compound  symmetry  system  method  remark  result
amorphous InGaZnO4  -  In atom (bonded to 6 O; 3.17 Å from the defect) at interstitial H (charge -1; as H on metal; nearest metals Zn at 1.8 Å, In at 1.8 Å, In at 2.6 Å, In at 3.2 Å and Ga at 3.3 Å)  DFT-r2SCAN  not checked against measurements; a learned potential made the glass; usually not the lowest form at this charge; includes a lasting rearrangement of the glass; without the cell's charged background, about 0.2 eV higher per unit of positive charge; with the core hole its sign may differ  In 1s binding energy shift without final-state effects, relative to the In average in the defect-free film -0.04 eV; change in the atom's initial-state In 1s binding energy on introducing the defect 0.05 eV
β-Si$_3$N$_4$  -  Mn$_\text{Si}$ center, charge 0, spin 3/2, about Cs symmetry, nucleus: Si with 4 N at 1.72 to 1.73 Å, 3.03 Å from the atom with the most spin  DFT-HSE06  the isotropic part lacks core polarization  Fermi-contact hyperfine coupling a for silicon-29 -3.28 MHz; ²⁹Si anisotropic HFCC A$_{aniso}$ (A∥ = A$_{iso}$ + 2A_aniso) -0.71 MHz
gaseous IrCp(C2H4)⁺  -  doublet, cation of: (cyclopentadienyl)(ethylene)iridium  ωB97X-D3(BJ)  -  smallest iridium–carbon internuclear separation (central atom to ligand) 2.112 Å; largest Ir–C separation between centre and ligand 2.239 Å; C2H4-Ir-Cp angle 141 degrees
quartz (SiO$_2$)  P3$_2$21  (C$_\text{Si}$ + F$_\text{O}$) complex, charge -1, C1 symmetry, local vibrational mode: the 2nd highest of 3, in a phonon gap  RPBE at r²SCAN's lattice  its lab check passed, but had no case like this  harmonic wavenumber ν̃ 893 1/cm
amorphous In-Ga-Zn-O (In:Ga:Zn = 1:3:2)  -  Zn atom (neighbours O at 1.96, 1.98 and 2.06 Å; H at 1.67 Å; nearest metal In at 2.92 Å; 1.67 Å from the defect) at interstitial H (charge -1; as H on metal; nearest metals Zn at 1.7 Å, In at 1.8 Å, Ga at 2.8 Å, In at 3.2 Å and Zn at 3.2 Å)  DFT-r2SCAN  such values missed their lab check; a learned potential made the glass; the structure isn't a minimum in HSE06; usually not the lowest form at this charge  QCC C_Q for Zn-67 19.6 MHz; quadrupolar asymmetry 0.31
bare (100) face of TiN  -  reaction MoO2Cl2 → MoO2Cl* + Cl* at a full inhibitor layer of trichloro(propyl)silane (bound by Si(nPr)Cl3 → SiC3H7Cl2* + Cl*; 1.7 per nm²), less one molecule per cell,, at a gas pressure of 10 Pa, in a 1.78 nm² simulation cell  transition-state theory on r²SCAN+rVV10  not checked against measurements; its electronic state is in doubt; with estimated vibrations  Arrhenius activation energy of the reaction from the adsorbed state at 400 °C 1.16 eV; log₁₀ of the Arrhenius prefactor for the surface reaction starting from the adsorbed state, in s⁻¹, at 400 °C 13.2; log10(k/s⁻¹) from the adsorbed state at 400 °C 4.6; log10 of the back-reaction rate constant in s⁻¹ at 400 °C 10.9; log10 of the forward rate per site in s⁻¹ at 400 °C, ignoring the reverse reaction 4.0
asymmetric ($\bar{1}$ 0 1)/(0 0 $\bar{1}$) GB with 47° misorientation in MnP-type NiSi  -  -  LAK + Landauer transport  the same calculation in r2SCAN missed its lab check on pure metals' clean boundaries; may depend on the cell's size; may not be converged  specific resistance 2.41 fΩ m²; ⟨R⟩ for electrons impinging from the ($\bar{1}$ 0 1) grain 61.6 %; ⟨R⟩ for electrons impinging from the (0 0 $\bar{1}$) grain 53.7 %; Landauer–Büttiker conductance per unit area 0.2395 ×10¹⁵ S/m²
L21 LaAg$_2$In  -  after r2SCAN structural relaxation  r²SCAN + spin-orbit coupling  the lattice has imaginary phonons at 295 K in one or more functionals  ballistic-limit conductance per cross-sectional area, current crossing the (001) plane 0.388 ×10¹⁵ S/m²; ballistic-limit conductance per cross-sectional area, current crossing the (110) plane 0.389 ×10¹⁵ S/m²; ballistic-limit conductance per cross-sectional area, current crossing the (111) plane 0.404 ×10¹⁵ S/m²